formula	symmetry	case	theory	remark	result
Y4PdNi2Zn	R-3m	-	BEEF-vdW	-	density of states N(E) averaged over approximately E_F ± 0.2 eV 0.765 states/eV per atom
α-B2O3	P3121	started as P31	DFT-LDA	doubtful: it includes the strain energy of another functional's geometry	ΔE relative to P3121 -0.01 meV per atom